According to PET-OMAD-S (machine-learned potential), the (110) surface of Au3Cu (space group P4/mmm) (6.1 Å film) has a surface energy γ of 1.33 J/m^2.
According to EAM (force field), the (001) facet of W₅Mo₂ (space group C2/m) (15.8 Å thick) has a surface energy γ of 2.71 J/m^2.
According to LDA, the (001) surface of anhydrite (CaSO4) (space group Cmcm) (3.5 Å film) (remark: doubtful: it includes the strain energy of another functional's geometry) has a surface energy γ of 0.54 J/m^2.
At the PBE+D3 level, the (001) facet of LiAg₂ (space group P2/m) (20.2 Å thick) shows a surface energy γ of 1.27 J/m^2.